Hg2AgNaF6 [R3, no. 146] / r²SCAN / maximum sound velocity over all directions 3.52 km/s